Simulation summary

Calculations on gaseous ZrCl3(hfac) (name: trichloro(hexafluoroacetylacetonato)zirconium) with PBE0-D3(BJ)//ωB97X-D3(BJ) (remark: not checked against measurements) yield a vertical IE of 10.46 eV, an adiabatic IP of 9.95 eV, an EA_vert of 2.47 eV, an adiabatic EA of 3.12 eV and a first VDE of the corresponding monoanion of 3.75 eV.
With CCSD(T)//ωB97X-D3(BJ), we obtain for gaseous Se(NH2)(NHtBu) (name: amido(tert-butylamido)selenium) (remark: not checked against measurements) a vertical IE of 8.51 eV.